Simulation summary

When the (001) surface plane of tetragonal magnesium cobaltite (space group P4<sub>1</sub>22, #91) is calculated with r2SCAN, the E<sub>surf</sub> is 1.49 J/m^2.
We ran r2SCAN on the (001) surface plane of monoclinic Sb<sub>2</sub>O(SO<sub>4</sub>)<sub>2</sub> (space group C2/c, #15) and found that its E<sub>surf</sub> is 0.16 J/m^2.
When the (213) surface of RbAuH3 (space group I4/mmm) is calculated with r²SCAN+rVV10, the E<sub>surf</sub> is 0.37 J/m^2.
We ran r2SCAN on the (011) surface plane of triclinic Pd<sub>4</sub>Pt<sub>16</sub>As<sub>5</sub>Se<sub>11</sub> (space group P1, #1) and found that its E<sub>surf</sub> is 0.98 J/m^2.
When the (001) surface of Ta7Mo2Ga3 (space group P42/mmc) is calculated with r2SCAN, the E<sub>surf</sub> is 2.55 J/m^2.
When the (114) surface plane of tetragonal Co<sub>7</sub>Ni<sub>8</sub>Ga (space group P4/mmm, #123) is calculated with r2SCAN, the E<sub>surf</sub> is 2.11 J/m^2.
When the (10-10) surface plane of trigonal HfNb<sub>4</sub>Mo (space group P-3m1, #164) is calculated with r2SCAN, the E<sub>surf</sub> is 2.40 J/m^2.
When the (001) surface of CoAl(BO3)2 (space group P21/c) (no spin) is calculated with r2SCAN, the E<sub>surf</sub> is 1.19 J/m^2.